DFT results

| compound | theory | remark | Fermi-level spin polarization magnitude [%] |
|---|---|---|---|
| half-Heusler SnPtMn | DFT-r2SCAN | - | 26 |
| orthorhombic FeCaO3 | DFT-r2SCAN | the magnetic order is undecided | 2 |